{"formula": "Ba₆O₁₄Ru₃", "sg": "P3, No. 143", "case": "(0001) face, outermost layer a half-occupied layer of O, subsurface 3 O", "xc": "r²SCAN", "electron work function [eV]": 3.80}
{"formula": "CoGa₅Y", "sg": "P4/mmm, No. 123", "case": "(100) face, outermost layer 3 Ga, subsurface YCoGa₂", "xc": "r²SCAN", "electron work function [eV]": 4.64}
{"formula": "Mo₃Nb₄Ru", "sg": "Pmmm, No. 47", "case": "(010) face, outermost layer Nb₂MoRu, subsurface Nb₂Mo₂", "xc": "r²SCAN", "electron work function [eV]": 4.36}
{"formula": "GeTi₃", "sg": "I4̄, No. 82", "case": "(100) face, outermost layer Ti, subsurface Ge and Ti", "xc": "r²SCAN", "electron work function [eV]": 3.83}
{"formula": "BiTi₆Zn", "sg": "Pm3̄, No. 200", "case": "(100) face, outermost layer Ti₂Bi, subsurface Ti", "xc": "r²SCAN", "electron work function [eV]": 3.78}
{"formula": "AsTiZr", "sg": "I4/mmm, No. 139", "case": "(103) face, outermost layer Ti, subsurface As", "xc": "r²SCAN", "electron work function [eV]": 3.70}
{"formula": "Al₂BaGe₂", "sg": "Pnma, No. 62", "case": "(101) face, outermost layer Ge, subsurface Al (out of BaAl) and BaAl", "xc": "r²SCAN", "electron work function [eV]": 4.38}
{"formula": "Pr₃Sb₅Ti", "sg": "P6₃/mcm, No. 193", "case": "(101̄1) face, outermost layer Sb, subsurface Pr", "xc": "r2SCAN+rVV10", "electron work function [eV]": 4.22}
{"formula": "GaMgTm", "sg": "P6̄2m, No. 189", "case": "(101̄0) face, outermost layer Mg, subsurface GaMgTm", "xc": "r²SCAN", "electron work function [eV]": 3.39}
{"formula": "ZrCrSi2", "sg": "Pbam", "case": "(110) surface, ending in 2 Si over 2 Zr", "xc": "r²SCAN", "electron work function [eV]": 3.94}
{"formula": "Ag₃Pt", "sg": "Pm3̄m, No. 221", "case": "(110) face, outermost layer 2 Ag, subsurface PtAg", "xc": "r²SCAN", "electron work function [eV]": 4.34}
{"formula": "Tm2Ni2Sn", "sg": "P4/mbm", "case": "(110) surface, ending in half a plane of Sn over Tm", "xc": "r²SCAN", "electron work function [eV]": 4.02}
{"formula": "AlCTa₃", "sg": "Cmcm, No. 63", "case": "(010) face, outermost layer Al, subsurface 2 Ta", "xc": "r²SCAN", "electron work function [eV]": 4.32}
{"formula": "Co₄GaMn₃", "sg": "I4/mmm, No. 139", "case": "(101) face, outermost layer Co, subsurface Mn, Co and Mn", "xc": "r²SCAN", "electron work function [eV]": 4.26}
{"formula": "Mn8N", "sg": "I4/mmm", "case": "(001) surface, ending in Mn4N over Mn", "xc": "r²SCAN", "electron work function [eV]": 3.64}
{"formula": "Bi₅SeY₆", "sg": "C2/m, No. 12", "case": "(101̄) face, outermost layer Bi5SeY6, subsurface Bi5SeY6", "xc": "r2SCAN+rVV10", "electron work function [eV]": 3.61}